O_i defect in amorphous In-Ga-Zn oxide, cation ratio In:Ga:Zn = 2:1:1, local structure when q = 0: peroxide unit, one O bound to Ga/In at 2.09/2.29 Å, the other to In/In at 2.18/2.19 Å, EC − EF = 0, energy referred to ½O2 by DD-PBE0 (remark: a learned potential made the glass; not checked against measurements, and a related check on crystals missed; a single hole may be bound too weakly; one site in one model) → defect formation energy, q = -1 -0.02 eV
nitrogen substituting for oxygen in amorphous gallium zinc oxide with Ga:Zn = 1:5, O site with Ga–O = 1.82 Å and Zn–O = 1.96, 2.02, 2.38 Å before defect formation, EF = E_CBM, chemical potentials from ½N2 and ½O2 by hybrid DFT (HSE06) (remark: a learned potential made the glass; not checked against measurements, and a related check on crystals missed; one site in one model) → defect formation energy, q = +1 5.76 eV, defect formation energy, q = -1 3.40 eV
C-precovered Ru(0001) (3.9 C per nm²) with adsorbed CF, periodic surface cell of 1.02 square nanometres by r2SCAN+rVV10//rev-vdW-DF2 (remark: the same calculation in rev-vdW-DF2 missed its lab check on clean surfaces; the search may have missed a lower arrangement of the layer) → formation energy taking CH4(g), HF(g) and H2(g) as reference states 1.65 eV, ΔΔE_ads vs. clean surface (positive = weaker binding) 0.53 eV
SiHOC(CH3)(CHC(CH3)(O))(ads) on Rh(111) by RPBE//rev-vdW-DF2 (remark: the same calculation in rev-vdW-DF2 missed its lab check) → formation energy referenced to gas-phase CH4, H2O, SiH4 and H2 5.07 eV